DFT results

Q: What does HSE06 hybrid DFT give for an Os dopant on a Si site (Os_Si) in 4H-SiC (4H polytype, charge -1, spin 1/2, on the hexagonal site of Si, about Cs symmetry, nucleus: Si with 4 C at 1.85 to 1.90 Å, 3.09 Å from the atom with the most spin, mean of 2 alike) (remark: the isotropic part lacks core polarization)?
A: The isotropic ²⁹Si hyperfine coupling a is -19.4 MHz and the axial ²⁹Si hyperfine coupling b (A∥ = a + 2b) is -1.47 MHz.

Q: What does r2SCAN on HSE06 geometries give for a substitutional S impurity adjacent to a substitutional Pt impurity (S_Si–Pt_Si) in Si (charge 0, spin 1, about C3v symmetry, nucleus: Si with 4 Si at 2.36 Å, 5.94 Å from the atom with the most spin, mean of 6 alike) (remark: the ground state is unsure; sensitive to the k-mesh; rough, as it's sensitive to the k-mesh; the isotropic part lacks core polarization)?
A: The isotropic ²⁹Si hyperfine coupling a is -21.4 MHz and the axial ²⁹Si hyperfine coupling b (A∥ = a + 2b) is -2.22 MHz.